Si2N2O [Cmc21], neutral Si vacancy, 30-atom cell; PBE; total magnetic moment per cell 4 μB; largest single-site spin moment (m$_{max}$) 0.353 μB
ordered PtGe$_{0.5}$Si$_{0.5}$ [Pmn2$_{1}$, No. 31]; PBEsol; V/N 16 Å3/atom
NbWMo [Fmm2, No. 42], (010) facet, 6.8 Å thin film; PBE; E$_{vac}$ − E$_{F}$ 4.7 eV
Mg$_{3}$ZnSi$_{4}$N$_{8}$ [R-3m, No. 166]; SevenNet-l3i5 (machine-learned potential); C44 80.45 GPa; ω$_{max}$(Γ) of the simulation cell 774.7 1/cm; ΔE$_{mix}$ vs. R-3m ZnSiN$_{2}$ and R-3m MgSiN$_{2}$ -10.28 meV per atom; Poisson's ratio (Hill) 0.269; longitudinal wave speed c$_{L}$ in a polycrystal 9.359 km s⁻¹; v$_{t}$ (polycrystal) 5.263 km s⁻¹